Calculated properties

r²SCAN+rVV10 gives the reaction Ru(EtCp)2 → Ru(EtCp)* + EtCp* (Ru(EtCp)2 = bis(ethylcyclopentadienyl)ruthenium) at a full inhibitor layer of benzotriazole (bound by benzotriazole → C6H4N3* + ½ H2; 4.7 per nm²) on clean (111) surface of copper (1.48 nm² supercell) (remark: not checked against measurements; a surface atom is drawn up, over an unknown barrier; from a constrained structure, not a true saddle) a transition-state energy relative to the separated reactants of 4.01 eV, an activation energy from the adsorbed state of 4.63 eV and an increase in TS energy caused by the inhibitor, relative to the uninhibited surface, each at its best site of 4.15 eV.
optB88-vdW//r²SCAN+rVV10 predicts that the reaction Hf(OtBu)4 → Hf(OtBu)3* + OtBu* (Hf(OtBu)4 = tetrakis(tert-butoxo)hafnium) at a full inhibitor layer of butylphosphonic acid (bound by BuPO3H2 → PC4H10O3* + ½ H2; 5.7 per nm²), less one molecule per cell, on clean (0001) surface of ruthenium (1.57 nm² supercell) (remark: not checked against measurements; a surface atom is drawn up, over an unknown barrier; from a constrained structure, not a true saddle; the reference layer relaxed to a lower form) has a transition-state energy relative to the separated reactants of 6.61 eV, an activation energy from the adsorbed state of 7.82 eV and an increase in TS energy caused by the inhibitor, relative to the uninhibited surface, each at its best site of 8.54 eV.
r²SCAN+rVV10 gives the reaction [C6H4N3]* + MoO2Cl2 → Cl* + [C6H4N3]MoO2Cl at a full inhibitor layer of benzotriazole (bound by benzotriazole + OH* → C6H4N3* + H2O; 3.6 per nm²) on amorphous Al2O3 with 7.2 OH per nm² (1.11 nm² cell) (remark: not checked against measurements; from a constrained structure, not a true saddle; one patch of a glass that a learned potential made; the slab has a lower form; the top may be a constrained point on the way into the layer) a transition-state energy relative to the separated reactants of 1.50 eV and an activation energy from the adsorbed state of 2.00 eV.
optB88-vdW//r²SCAN+rVV10 predicts that the reaction [C4H9O3P]H* + HfCl4 → [C4H9O3P]HfCl3* + HCl at a full inhibitor layer of butylphosphonic acid (bound by BuPO3H2 + OH* → PC4H10O3* + H2O; 4.7 per nm²) on non-crystalline Ta2O5 with 4.7 surface OH groups per square nanometer (1.27 nm² supercell) (remark: not checked against measurements; one patch of a glass that a learned potential made; the slab has a lower form) has a transition-state energy relative to the separated reactants of 0.36 eV, an activation energy from the adsorbed state of 1.02 eV and a net reaction energy with reactants and products at infinite separation of -0.14 eV.